formula; space group; system; method; result
tetragonal ordered Mg₀.₅Zn₀.₅O; I4₁/amd; temperature: 300, bands: hse06, carriers: holes, doping: 19; perturbation theory (r2SCAN); electronic permittivity, as AMSET was given it 3.8
spinel Mg₂SiO₄; -; temperature: 300, bands: hse06, carriers: electrons, doping: 19; perturbation theory (r2SCAN); electronic permittivity, as AMSET was given it 2.9
hexagonal LiH; P6₃/mmc; temperature: 600, bands: hse06, carriers: holes, doping: 20; perturbation theory (r2SCAN); electronic permittivity, as AMSET was given it 3.7
monoclinic PdPtSeBr₂; Cm; temperature: 300, bands: hse06, carriers: electrons, doping: 19; perturbation theory (r2SCAN); electronic permittivity, as AMSET was given it 8.5
tetragonal Cd₂SiO₄; I4̄2m; temperature: 300, carriers: electrons, doping: 19; r2SCAN; "electronic permittivity, as AMSET was given it 3.1; static permittivity, as AMSET was given it 7.2; polar phonon's effective energy 42 meV; longitudinal modulus, as AMSET was given it 118 GPa"
monoclinic MgZn₅O₆; Cm; temperature: 300, bands: hse06, carriers: electrons, doping: 19; perturbation theory (r2SCAN); electronic permittivity, as AMSET was given it 4.1
InGeSbO6; P42nm; temperature: 300, bands: hse06, carriers: holes, doping: 19; perturbation theory (r2SCAN); electronic permittivity, as AMSET was given it 4.2
tetragonal KTaWN₄; I4̄; temperature: 300, bands: hse06, carriers: holes, doping: 19; perturbation theory (r2SCAN); electronic permittivity, as AMSET was given it 5.8
orthorhombic SnICl; Pnma; temperature: 300, bands: hse06, carriers: holes, doping: 19; perturbation theory (r2SCAN); electronic permittivity, as AMSET was given it 6.0
BPN2; Pmn21; temperature: 300, bands: hse06, carriers: holes, doping: 19; perturbation theory (r2SCAN); electronic permittivity, as AMSET was given it 5.3
orthorhombic Rb₂CuTaS₄; Fddd; temperature: 300, bands: hse06, carriers: holes, doping: 19; perturbation theory (r2SCAN); electronic permittivity, as AMSET was given it 3.9
gamma-PdCl2; P21/c; temperature: 300, bands: hse06, carriers: holes, doping: 19; perturbation theory (r2SCAN); electronic permittivity, as AMSET was given it 6.0
rhombohedral KNa₂Cu₃As₂; R3̄m; temperature: 600, bands: hse06, carriers: electrons, doping: 20; perturbation theory (r2SCAN); electronic permittivity, as AMSET was given it 10.7
cubic Ag₃TaTe₄; P4̄3m; temperature: 300, bands: hse06, carriers: electrons, doping: 19; perturbation theory (r2SCAN); electronic permittivity, as AMSET was given it 6.4
tetragonal Be₂PdS₃; P4₂/mmc; temperature: 300, bands: hse06, carriers: holes, doping: 19; perturbation theory (r2SCAN); electronic permittivity, as AMSET was given it 7.3
trigonal LiRhSeS; P3m1; temperature: 300, bands: hse06, carriers: holes, doping: 19; perturbation theory (r2SCAN); electronic permittivity, as AMSET was given it 13.0